Formula	Space group	Functional	Result
CRu<sub>3</sub>Tc<sub>2</sub>	P-6m2, hexagonal	r2SCAN	theoretical density 11.38 g/cc; ΔE vs. competing phases 59 meV atom⁻¹; cohesive energy E<sub>c</sub> 6.51 eV atom⁻¹; N(E<sub>F</sub>) 0.59 per eV per atom
Co<sub>2</sub>Fe<sub>6</sub>Mn	C2/m, monoclinic	r2SCAN	theoretical density 7.99 g/cc; ΔE vs. competing phases 82 meV atom⁻¹; cohesive energy E<sub>c</sub> 4.56 eV atom⁻¹; N(E<sub>F</sub>) 0.64 per eV per atom
NaMo2N3	P63/mmc	r²SCAN+rVV10	theoretical density 6.85 g/cc; cohesive energy E<sub>c</sub> 5.30 eV atom⁻¹; N(E<sub>F</sub>) 0.218 per eV per atom
Ge<sub>2</sub>MgO<sub>8</sub>Sr<sub>3</sub>	C2/c, monoclinic	r2SCAN	theoretical density 4.91 g/cc; cohesive energy E<sub>c</sub> 5.39 eV atom⁻¹
Ca<sub>4</sub>N<sub>3</sub>Y	R-3m, rhombohedral	r2SCAN	theoretical density 2.83 g/cc; ΔE vs. competing phases 9 meV atom⁻¹; cohesive energy E<sub>c</sub> 4.51 eV atom⁻¹; N(E<sub>F</sub>) 0.19 per eV per atom
B<sub>2</sub>GeMgO<sub>6</sub>	R-3, rhombohedral	r2SCAN	theoretical density 4.10 g/cc; ΔE vs. competing phases -3 meV atom⁻¹; cohesive energy E<sub>c</sub> 5.98 eV atom⁻¹
Fe<sub>8</sub>Te<sub>10</sub>Tl<sub>5</sub>	I4/m, tetragonal	r2SCAN	theoretical density 7.12 g/cc; ΔE vs. competing phases 7 meV atom⁻¹; cohesive energy E<sub>c</sub> 3.26 eV atom⁻¹; N(E<sub>F</sub>) 0.30 per eV per atom
O<sub>16</sub>Sc<sub>11</sub>Zr	I4/mmm, tetragonal	r2SCAN	theoretical density 4.32 g/cc; ΔE vs. competing phases 243 meV atom⁻¹; cohesive energy E<sub>c</sub> 6.84 eV atom⁻¹; N(E<sub>F</sub>) 0.14 per eV per atom